DFT results

Calculations on TiU2Rb2S6 (space group C2/m) with r2SCAN+rVV10 yield a Ti–S nearest-neighbor distance of 2.54 Å, a U–S nearest-neighbor distance of 2.73 Å and a Rb–S nearest-neighbor distance of 3.29 Å.